When chlorine-doped cubic-phase SrTiO3 (Pm-3m) (Cl on 1.23% of O sites, 6.2×10²⁰ Cl atoms per cm³) (periodic array of neutral dopants, at the undoped r2SCAN lattice, site symmetry 4/mmm) is calculated with r²SCAN (remark: not checked against measurements; forms that distort the whole host were lower), the mean nearest-neighbour distance of chlorine is 2.255 Å, the displacement Δr of Cl relative to the host lattice site is 0.00 Å and the average nearest-neighbor distance of the replaced atom in the undoped crystal is 1.953 Å.